crystal & symmetry & method & result & measured \\
\hline
Ba$_2$N$_4$Nb$_7$O$_6$ & I4/mmm & r²SCAN & ρ$_{calc}$ 6.75 g cm⁻³; energy above the convex hull of competing phases 267 meV atom⁻¹; E$_{coh}$ 6.45 eV atom⁻¹; DOS(E$_F$) 0.38 per eV per atom & - \\
NiTi6S14 & R-3 & HSE06+D3 & ρ$_{calc}$ 3.23 g cm⁻³; energy above the convex hull of competing phases 129 meV atom⁻¹ & - \\
GaN$_3$SrTaTh & Cmcm & r²SCAN & ρ$_{calc}$ 8.54 g cm⁻³; energy above the convex hull of competing phases -33 meV atom⁻¹; E$_{coh}$ 6.11 eV atom⁻¹; DOS(E$_F$) 0.26 per eV per atom & - \\
SrBiO3 & P21/c & PBEsol & ρ$_{calc}$ 7.46 g cm⁻³ & - \\
BrLaTe & Pnma & r²SCAN+rVV10 & ρ$_{calc}$ 5.34 g cm⁻³; energy above the convex hull of competing phases 62 meV atom⁻¹; E$_{coh}$ 4.76 eV atom⁻¹ & - \\
HNdTe & P4/nmm & r²SCAN+rVV10 & ρ$_{calc}$ 7.12 g cm⁻³; energy above the convex hull of competing phases 113 meV atom⁻¹ & - \\
C$_2$Ta$_3$ & P6$_3$/mmc & r²SCAN & ρ$_{calc}$ 14.78 g cm⁻³; energy above the convex hull of competing phases 59 meV atom⁻¹; E$_{coh}$ 8.47 eV atom⁻¹; DOS(E$_F$) 0.47 per eV per atom & - \\
KIn4As3Se2 & P-4m2 & r²SCAN+rVV10 & ρ$_{calc}$ 5.08 g cm⁻³; energy above the convex hull of competing phases 28 meV atom⁻¹; E$_{coh}$ 3.24 eV atom⁻¹ & - \\
sperrylite (platinum diarsenide) & - & PBEsol & ρ$_{calc}$ 10.71 g cm⁻³; energy above the convex hull of competing phases -328 meV atom⁻¹ & density 10.58 g/cm³ (pyrite) \\
SrAg2SiS4 & I222 & r²SCAN+rVV10 & ρ$_{calc}$ 4.43 g cm⁻³; energy above the convex hull of competing phases -15 meV atom⁻¹; E$_{coh}$ 4.19 eV atom⁻¹ & SrAg2SiS4 (tetragonal, I-42m): density 4.379 g/cm³ (X-ray density) \\
Al$_2$Cd$_3$Ge$_3$O$_{12}$ & Ia-3d & r²SCAN & ρ$_{calc}$ 6.02 g cm⁻³; energy above the convex hull of competing phases -32 meV atom⁻¹; E$_{coh}$ 4.90 eV atom⁻¹ & density 5.97 g/cm³ (garnet, powder, buoyancy in n-octane) \\
Ag$_3$O$_8$Pt$_3$ & P4$_1$2$_1$2 & r²SCAN & ρ$_{calc}$ 9.30 g cm⁻³; energy above the convex hull of competing phases 16 meV atom⁻¹; E$_{coh}$ 3.89 eV atom⁻¹ & - \\
W3P & I-42m & r²SCAN & ρ$_{calc}$ 16.63 g cm⁻³; energy above the convex hull of competing phases 104 meV atom⁻¹; E$_{coh}$ 6.93 eV atom⁻¹; DOS(E$_F$) 0.57 per eV per atom & - \\
Ag$_9$Mg$_5$ & Cm & LDA & ρ$_{calc}$ 7.82 g cm⁻³; DOS(E$_F$) 0.28 per eV per atom & - \\
As$_3$Sc$_4$Te & Pm-3m & r²SCAN+rVV10 & ρ$_{calc}$ 5.14 g cm⁻³; energy above the convex hull of competing phases 89 meV atom⁻¹; E$_{coh}$ 5.07 eV atom⁻¹; DOS(E$_F$) 0.24 per eV per atom & - \\
S$_6$Sc$_5$Se$_2$ & P4$_3$32 & r²SCAN+rVV10 & ρ$_{calc}$ 3.37 g cm⁻³; energy above the convex hull of competing phases 93 meV atom⁻¹; E$_{coh}$ 5.45 eV atom⁻¹; DOS(E$_F$) 0.49 per eV per atom & - \\
Ba$_2$CaI$_2$O$_2$ & I4/mmm & r²SCAN & ρ$_{calc}$ 5.10 g cm⁻³; energy above the convex hull of competing phases 84 meV atom⁻¹; E$_{coh}$ 4.66 eV atom⁻¹ & - \\
La$_5$Nd$_3$O$_{12}$ & P3m1 & HSE06 & ρ$_{calc}$ 6.85 g cm⁻³; energy above the convex hull of competing phases 24 meV atom⁻¹ & - \\
CrF$_{32}$Sr$_3$Y$_8$ & Cm & r²SCAN0 & ρ$_{calc}$ 4.62 g cm⁻³ & - \\
Li$_3$Na$_3$Sb$_2$ & P-4m2 & r²SCAN+rVV10 & ρ$_{calc}$ 3.28 g cm⁻³; energy above the convex hull of competing phases 22 meV atom⁻¹; E$_{coh}$ 2.37 eV atom⁻¹ & - \\
Ac$_2$O$_2$Te & I4/mmm & r²SCAN & ρ$_{calc}$ 8.24 g cm⁻³; energy above the convex hull of competing phases -242 meV atom⁻¹; E$_{coh}$ 6.28 eV atom⁻¹ & - \\
ZnPtO2 & Pmmm & r²SCAN & ρ$_{calc}$ 9.74 g cm⁻³; E$_{coh}$ 4.02 eV atom⁻¹; DOS(E$_F$) 0.228 per eV per atom & - \\
AlNi$_2$Si & P6$_3$/mmc & r²SCAN & ρ$_{calc}$ 5.97 g cm⁻³; energy above the convex hull of competing phases -6 meV atom⁻¹; E$_{coh}$ 4.98 eV atom⁻¹; DOS(E$_F$) 0.27 per eV per atom & - \\
CuLa$_2$Ni$_3$ScTh & Pmm2 & r²SCAN & ρ$_{calc}$ 7.70 g cm⁻³; energy above the convex hull of competing phases 34 meV atom⁻¹; E$_{coh}$ 4.76 eV atom⁻¹; DOS(E$_F$) 0.70 per eV per atom & - \\
Ca$_3$PbSe$_4$ & P2/c & r²SCAN & ρ$_{calc}$ 4.93 g cm⁻³; energy above the convex hull of competing phases 17 meV atom⁻¹; E$_{coh}$ 4.30 eV atom⁻¹ & - \\
B$_8$F$_{32}$GdLiMg$_2$ & P-1 & r²SCAN+rVV10 & ρ$_{calc}$ 3.08 g cm⁻³; E$_{coh}$ 5.32 eV atom⁻¹ & - \\
CHfSZr & P-3m1 & r²SCAN & ρ$_{calc}$ 8.58 g cm⁻³; energy above the convex hull of competing phases 1 meV atom⁻¹; E$_{coh}$ 7.18 eV atom⁻¹; DOS(E$_F$) 0.16 per eV per atom & - \\
BrH$_5$K$_9$Sb$_3$ & P1 & r²SCAN+rVV10 & ρ$_{calc}$ 2.54 g cm⁻³; energy above the convex hull of competing phases 43 meV atom⁻¹; E$_{coh}$ 2.22 eV atom⁻¹ & - \\
La2NiO4 & P42/ncm & r²SCAN & ρ$_{calc}$ 7.01 g cm⁻³; energy above the convex hull of competing phases -5 meV atom⁻¹; E$_{coh}$ 6.38 eV atom⁻¹ & La2NiO4 (Fmmm): density 7.02 g/cm³ (powder, 298 K, from literature cell parameters, X-ray density) \\
Ag$_5$Ba$_6$ & Immm & r²SCAN & ρ$_{calc}$ 5.56 g cm⁻³; energy above the convex hull of competing phases 38 meV atom⁻¹; E$_{coh}$ 2.62 eV atom⁻¹; DOS(E$_F$) 0.94 per eV per atom & - \\
DyYF₆ & No. 150 & HSE06 & ρ$_{calc}$ 6.59 g cm⁻³; energy above the convex hull of competing phases 38 meV atom⁻¹ & - \\
CaO$_8$SrW$_2$ & I-4 & r²SCAN & ρ$_{calc}$ 6.23 g cm⁻³; energy above the convex hull of competing phases 8 meV atom⁻¹; E$_{coh}$ 6.42 eV atom⁻¹ & - \\